| formula | symmetry | theory | modulus of rigidity [GPa] | modulus of elasticity in tension [GPa] |
|---|---|---|---|---|
| CoPd2Te2 | Ibam | r2SCAN+rVV10 | 44 | 119 |
| Pb<sub>3</sub>BaTe<sub>4</sub> | Cmmm | r2SCAN+rVV10 | 22 | 56 |